Computed values

LaCuO (P4/nmm, #129), on the lattice of LaAuO
functional: r2SCAN+D4
DOS within ~0.2 eV of E_F: 0.217 states/eV per atom

HfVW (P3m1), on the lattice of TiVW
functional: r2SCAN meta-GGA
DOS within ~0.2 eV of E_F: 1.018 states/eV per atom
average electron speed at the Fermi level: 3.496 10⁵ m/s
direction-averaged Drude plasma frequency: 5.588 eV
ħω_p,ab: 5.241 eV
intraband plasma energy for polarisation parallel to the c axis: 6.226 eV
ρ_0λ averaged over transport directions: 7.077 10⁻¹⁶ Ω m²